DFT results

r²SCAN+SOC gives C₄H₁₂I₄N₂ (P1̄, no. 2) (external pressure of 8 GPa) a theoretical smallest direct gap of 1.604 eV.
DFT-PBEsol predicts that La₂CdO₄ (Cmce, no. 64) has a median energy of the optical transitions of 7.236 eV.
HISS predicts that ScRhGe (P-62m) (-1.6% uniaxial strain along [11-20]) has a density of states within about 0.2 eV of the Fermi level of 0.219 states/eV per atom, an energy relative to the unstrained cell of 3.118 meV/atom and a uniaxial stress, positive in tension of -3.983 GPa.
WC gives TaAl₂ (P6₄22, no. 181) a density of states within about 0.2 eV of the Fermi level of 0.678 states/eV per atom.
DFT-HSE06 predicts that CdCoAl₄O₈ (F4̄3m, no. 216) (same cell size and shape as CoCuAl₄O₈) has a theoretical band gap of 4.85 eV.
PBEsol+DMFT predicts that Ir₃Co₄ (Immm, no. 71) (external pressure of 3 GPa) has a theoretical band gap of 0.00 eV.
DFT-r2SCAN predicts that Cd₂GePbP₄ (I4̄, no. 82) (same cell size and shape as Zn₂GePbP₄) has a mean distance to the nearest neighbour of 2.340 Å and a mean distance from the Cd site to its 4 nearest neighbours of 2.461 Å.
DFT-PBEsol gives In2S2Te (Immm) an energy of formation of -0.37 eV per atom.
DFT-HSE06 predicts that HfTaAl (P6₃/mmc, no. 194) has a shear modulus (Hill average) of 87.92 GPa, a Young's modulus (Hill average) of 221.2 GPa, an elastic constant C11 of 281.0 GPa, an elastic constant C12 of 116.8 GPa, an elastic constant C13 of 57.81 GPa and an elastic constant C33 of 344.9 GPa.
optB88-vdW gives Ba₂ZnAl (Imm2, no. 44) (-2.25% (100) biaxial strain) a mean in-plane stress, positive in tension of -1.408 GPa.
DFT-PBEsol predicts that ZrSnSi2O8 (I-4) (-1.5% biaxial strain in the (001) plane) has a mean electron mass of 0.47 electron masses.
DFT-r2SCAN gives MnHgF₂ (C2/m, no. 12) (+1% (001) biaxial strain) a net moment of 0.00 μB per atom.